{"formula": "orthorhombic tantalum(V) nitride", "case": "nickel in an interstitial position", "xc": "HSE06", "distance from the Ni atom to its nearest neighbour, N (charge +2) [Å]": 2.15, "distance from the Ni atom to its nearest neighbour, N (charge +1) [Å]": 1.97}
{"formula": "ScAl₇N₈", "sg": "Cm, no. 8", "case": "substitutional nickel impurity at the aluminum site, an ordered alloy, on the 2a site with 4 N neighbours at a mean 1.91 Å", "xc": "DD-RSH-CAM", "distance from the Ni atom to its nearest neighbour, N (charge +4) [Å]": 1.88, "displacement of the Ni atom from the lattice site (charge +4) [Å]": 0.82, "distance from the Ni atom to its nearest neighbour, N (charge +1) [Å]": 1.85, "displacement of the Ni atom from the lattice site (charge +1) [Å]": 0.64, "distance from the Ni atom to its nearest neighbour, N (charge 0) [Å]": 1.90, "displacement of the Ni atom from the lattice site (charge 0) [Å]": 0.01}